Simulation summary

PBEsol predicts that Y_Si in 4H-silicon carbide (4H, Si(k) site, q = -1) (remark: from a small supercell, whose images affect the defect strongly) has a minimum principal value of the onsite force-constant tensor Φii of the yttrium atom of 18.8 eV/Å², an on-site force constant of Y along the intermediate principal axis of 21.6 eV/Å² and an Y self-force constant along the stiffest principal axis of 21.6 eV/Å².